crystal & space group & case & functional & remark & result & experiment \\
\hline
Lu$_{2}$InGaO$_{6}$ (lutetium indium gallium oxide) & R3, no. 146 & - & PBEsol & - & shear modulus (Hill average) 68.57 GPa; Young's modulus (Hill average) 181.4 GPa; elastic constant C11 292.6 GPa; elastic constant C12 145.5 GPa; elastic constant C13 115.7 GPa & - \\
N$_{2}$PV$_{6}$ & P$\bar{3}$1m, no. 162 & - & MACE-MPA-0 (machine-learned potential) & - & shear modulus (Hill average) 62.12 GPa; Young's modulus (Hill average) 169.0 GPa; elastic constant C11 264.5 GPa; elastic constant C12 152.0 GPa; elastic constant C13 171.1 GPa; elastic constant C33 306.7 GPa & - \\
AlAs$_{2}$Ga$_{2}$N & Pm, no. 6 & - & PBE & - & shear modulus (Hill average) 45.70 GPa; Young's modulus (Hill average) 115.2 GPa; Poisson's ratio (Hill average) 0.260; Vickers hardness (empirical estimate) 6.901 GPa; longitudinal speed of sound in a polycrystal 5.382 km/s; transverse speed of sound in a polycrystal 3.066 km/s & - \\
GeSi$_{5}$Sn$_{2}$ & Cm, no. 8 & - & GFN1-xTB (tight binding) & - & shear modulus (Hill average) 30.65 GPa; Young's modulus (Hill average) 77.06 GPa; Poisson's ratio (Hill average) 0.257; Vickers hardness (empirical estimate) 4.628 GPa; longitudinal speed of sound in a polycrystal 4.937 km/s; transverse speed of sound in a polycrystal 2.823 km/s & - \\
intermetallic Co$_{2}$Al$_{3}$ & R$\bar{3}$m, no. 166 & - & PET-OMat-S (machine-learned potential) & - & shear modulus (Hill average) 57.33 GPa; Young's modulus (Hill average) 149.3 GPa; elastic constant C11 194.8 GPa; elastic constant C12 103.2 GPa; elastic constant C13 65.71 GPa; elastic constant C33 276.8 GPa & - \\
Hg$_{2}$S$_{3}$SeZn$_{2}$ & P3m1, no. 156 & - & PET-OMat-S (machine-learned potential) & - & shear modulus (Hill average) 21.51 GPa; Young's modulus (Hill average) 56.92 GPa; elastic constant C11 78.87 GPa; elastic constant C12 39.60 GPa; elastic constant C13 35.87 GPa; elastic constant C33 105.2 GPa & - \\
PtRu2CoSi4 & Pm & - & SevenNet-0 (machine-learned potential) & - & shear modulus (Hill average) 57.53 GPa; Young's modulus (Hill average) 157.0 GPa & - \\
Mg3ZnO4 & Pm-3m & - & PBEsol & - & shear modulus (Hill average) 110.2 GPa; Young's modulus (Hill average) 270.5 GPa; energy relative to the R-3m structure -4.59 meV/atom; Poisson's ratio (Hill average) 0.227; longitudinal speed of sound in a polycrystal 8.387 km/s & - \\
Pb6Zn2S3Se5 & Pm & - & PET-OMAD-S (machine-learned potential) & - & shear modulus (Hill average) 18.89 GPa; Young's modulus (Hill average) 49.55 GPa; Poisson's ratio (Hill average) 0.312; longitudinal speed of sound in a polycrystal 3.072 km/s; transverse speed of sound in a polycrystal 1.606 km/s; elastic Debye temperature 179.6 K & - \\
AgAuSc2O4 & P-6m2 & - & MACE-MPA-0 (machine-learned potential) & - & shear modulus (Hill average) 35.76 GPa; Young's modulus (Hill average) 97.46 GPa; elastic constant C11 180.4 GPa; elastic constant C12 64.25 GPa; elastic constant C13 80.35 GPa; elastic constant C33 282.9 GPa & - \\
chalcopyrite ZnSnAs2 & I-42d & - & PBEsol & doubtful & shear modulus (Hill average) 29.34 GPa; Young's modulus (Hill average) 75.89 GPa; elastic constant C11 86.86 GPa; elastic constant C12 48.51 GPa; elastic constant C13 47.60 GPa; elastic constant C33 89.19 GPa & Young's modulus = 97.7 GPa \\
SSeV$_{2}$ & P$\bar{6}$m2, no. 187 & - & PET-OMat-S (machine-learned potential) & - & shear modulus (Hill average) 85.67 GPa; Young's modulus (Hill average) 202.2 GPa; elastic constant C11 162.1 GPa; elastic constant C12 33.24 GPa; elastic constant C13 88.60 GPa; elastic constant C33 274.6 GPa & - \\
InGaAlP$_{3}$ (indium gallium aluminum phosphide) & P3m1, no. 156 & - & GFN1-xTB (tight binding) & - & shear modulus (Hill average) 32.92 GPa; Young's modulus (Hill average) 85.50 GPa; elastic constant C11 118.0 GPa; elastic constant C12 47.53 GPa; elastic constant C13 42.84 GPa; elastic constant C33 134.4 GPa & - \\
wurtzite indium(III) arsenide & P6$_{3}$mc, no. 186 & - & r2SCAN & - & shear modulus (Hill average) 28.35 GPa; Young's modulus (Hill average) 73.02 GPa; elastic constant C11 98.84 GPa; elastic constant C12 42.13 GPa; elastic constant C13 29.76 GPa; elastic constant C33 115.0 GPa & InAs (F-43m): shear modulus = 30.5 GPa (isotropic average), Young's modulus = 74 GPa \\
intermetallic PtCuGa$_{2}$ & P4/mmm, no. 123 & - & PET-OMat-S (machine-learned potential) & - & shear modulus (Hill average) 17.84 GPa; Young's modulus (Hill average) 51.04 GPa; elastic constant C11 122.6 GPa; elastic constant C12 118.3 GPa; elastic constant C13 110.0 GPa; elastic constant C33 199.0 GPa & - \\
As$_{2}$Ga$_{5}$InP$_{4}$ & Cm, no. 8 & - & GFN1-xTB (tight binding) & - & shear modulus (Hill average) 34.90 GPa; Young's modulus (Hill average) 89.16 GPa; Poisson's ratio (Hill average) 0.277; Vickers hardness (empirical estimate) 5.270 GPa; longitudinal speed of sound in a polycrystal 5.077 km/s; transverse speed of sound in a polycrystal 2.818 km/s & - \\
Fe3CoPt3Ni5 & Pmmm & - & PET-OMat-S (machine-learned potential) & - & shear modulus (Hill average) 108.9 GPa; Young's modulus (Hill average) 269.7 GPa; Poisson's ratio (Hill average) 0.238; longitudinal speed of sound in a polycrystal 5.000 km/s; transverse speed of sound in a polycrystal 2.932 km/s; elastic Debye temperature 421.9 K & - \\
Sc4IrPtGa2 & R-3m & - & PET-OMat-S (machine-learned potential) & - & shear modulus (Hill average) 38.95 GPa; Young's modulus (Hill average) 104.6 GPa; elastic constant C11 172.2 GPa; elastic constant C12 84.98 GPa; elastic constant C13 75.67 GPa; elastic constant C33 183.9 GPa & - \\
CdMnS$_{2}$ (cadmium manganese sulfide) & I$\bar{4}$2d, no. 122 & - & SevenNet-0 (machine-learned potential) & - & shear modulus (Hill average) 15.53 GPa; Young's modulus (Hill average) 42.48 GPa; Poisson's ratio (Hill average) 0.368; longitudinal speed of sound in a polycrystal 4.300 km/s; transverse speed of sound in a polycrystal 1.967 km/s; elastic Debye temperature 229.0 K & - \\
InGaAlAs3 & P3m1 & - & PBE & - & shear modulus (Hill average) 32.69 GPa; Young's modulus (Hill average) 82.26 GPa; elastic constant C11 104.5 GPa; elastic constant C12 35.80 GPa; elastic constant C13 28.51 GPa; elastic constant C33 115.7 GPa & - \\
SrCaVO$_{4}$ (strontium calcium vanadium oxide) & I4mm, no. 107 & - & SevenNet-0 (machine-learned potential) & - & shear modulus (Hill average) 41.11 GPa; Young's modulus (Hill average) 112.0 GPa; elastic constant C11 165.8 GPa; elastic constant C12 129.2 GPa; elastic constant C13 106.7 GPa; elastic constant C33 198.1 GPa & - \\
RuIrSi$_{2}$ (ruthenium iridium silicide) & P2$_{1}$, no. 4 & - & MACE-MPA-0 (machine-learned potential) & - & shear modulus (Hill average) 114.2 GPa; Young's modulus (Hill average) 301.6 GPa; Poisson's ratio (Hill average) 0.321; longitudinal speed of sound in a polycrystal 6.247 km/s; transverse speed of sound in a polycrystal 3.208 km/s; elastic Debye temperature 454.0 K & - \\
intermetallic Li$_{2}$NiIn & F$\bar{4}$3m, no. 216 & - & MACE-MPA-0 (machine-learned potential) & - & shear modulus (Hill average) 27.77 GPa; Young's modulus (Hill average) 71.31 GPa; elastic constant C11 73.46 GPa; elastic constant C12 45.80 GPa; elastic constant C44 44.14 GPa; Poisson's ratio (Hill average) 0.284 & - \\
Ge$_{4}$HfN$_{8}$Si & C2/m, no. 12 & - & PET-OMat-S (machine-learned potential) & - & shear modulus (Hill average) 142.8 GPa; Young's modulus (Hill average) 346.7 GPa & - \\
intermetallic Co$_{2}$CuAl$_{2}$ & R$\bar{3}$m, no. 166 & - & EAM (force field) & - & shear modulus (Hill average) 36.95 GPa; Young's modulus (Hill average) 97.42 GPa; elastic constant C11 139.4 GPa; elastic constant C12 62.36 GPa; elastic constant C13 57.83 GPa; elastic constant C33 170.9 GPa & - \\
InAlGe (indium aluminum germanide) & P6$_{3}$/mmc, no. 194 & - & PET-OMat-S (machine-learned potential) & doubtful: it relaxed to a cell whose proportions differ from the given one's by over 8% & shear modulus (Hill average) 7.79 GPa; Young's modulus (Hill average) 21.84 GPa; elastic constant C11 78.38 GPa; elastic constant C12 66.39 GPa; elastic constant C13 25.24 GPa; elastic constant C33 27.47 GPa & - \\
Ga6AlP4As3 & R3m & - & GFN1-xTB (tight binding) & - & shear modulus (Hill average) 35.32 GPa; Young's modulus (Hill average) 89.42 GPa; elastic constant C11 117.2 GPa; elastic constant C12 40.54 GPa; elastic constant C13 33.47 GPa; elastic constant C33 123.9 GPa & - \\
Al$_{3}$As$_{2}$P & Cc, no. 9 & - & GFN1-xTB (tight binding) & - & shear modulus (Hill average) 31.84 GPa; Young's modulus (Hill average) 82.73 GPa; highest zone-centre vibration of the computed cell 406.9 cm⁻¹; energy relative to the Imm2 order -0.322 meV/atom; Poisson's ratio (Hill average) 0.299; Vickers hardness (empirical estimate) 4.808 GPa & - \\
intermetallic TiWCu$_{6}$ & Pmm2, no. 25 & - & PET-OMAD-S (machine-learned potential) & - & shear modulus (Hill average) 67.06 GPa; Young's modulus (Hill average) 177.6 GPa; Poisson's ratio (Hill average) 0.324; longitudinal speed of sound in a polycrystal 5.018 km/s; transverse speed of sound in a polycrystal 2.559 km/s; elastic Debye temperature 368.6 K & - \\
trigonal Te & P3221 & - & r2SCAN & - & shear modulus (Hill average) 11.92 GPa; Young's modulus (Hill average) 29.04 GPa; elastic constant C11 22.10 GPa; elastic constant C12 5.65 GPa; elastic constant C13 17.60 GPa & shear modulus = 16.7 GPa (polycrystal, 298 K), Young's modulus = 41.4 GPa, C11 = 32.57 GPa (trigonal, single crystal, 298 K), C12 = 9 GPa (single crystal, 293 K, ultrasonic), C13 = 25 GPa (trigonal, adiabatic) \\
intermetallic PtCuAl & P3m1, no. 156 & - & PET-OMat-S (machine-learned potential) & - & shear modulus (Hill average) 48.47 GPa; Young's modulus (Hill average) 130.7 GPa; elastic constant C11 192.8 GPa; elastic constant C12 110.0 GPa; elastic constant C13 108.8 GPa; elastic constant C33 265.1 GPa & - \\
CNVZr & P4/mmm, no. 123 & at the lattice parameters of ZrNbCN & MACE-MPA-0 (machine-learned potential) & - & shear modulus (Hill average) 126.4 GPa; Young's modulus (Hill average) 305.5 GPa; elastic constant C11 376.5 GPa; elastic constant C12 103.5 GPa; elastic constant C13 77.65 GPa; elastic constant C33 311.1 GPa & - \\